Q: What does DFT (PBEsol) give for a neutral vacant Mn site in Ruddlesden-Popper Sr3Mn2O7 (supercell of 48 atoms) (remark: not the ground state; doubtful: the cell isn't fully relaxed)?
A: The density of electronic states g(E) within roughly 0.4 eV on either side of the Fermi level is 0.412 states/eV per atom, the electron spin polarization in an energy window around EF is 84.43 %, the net magnetic moment of the simulation cell (spin only) is 17 μB and the largest atomic spin magnetic moment is 2.302 μB.

Task: estimate the r2SCAN meta-GGA result for the (110) surface of BeZnTe2 (I-42d) (10.3 Å film).
Answer: IP 5.5 eV

Q: What does r2SCAN meta-GGA give for the (11-20) surface of BaPtZnIn (R3m) (4.5 Å thin film)?
A: The average nearest-neighbor distance ⟨dNN⟩ is 2.739 Å, the separation of the film's two opposite outermost atomic planes is 3.335 Å and the minimum distance between any two atoms is 2.477 Å.

Q: What does MEAM (force field) give for the (001) surface of TiNiAl2 (Cmcm) (15.6 Å film)?
A: The surface energy σ is 1.9 J/m².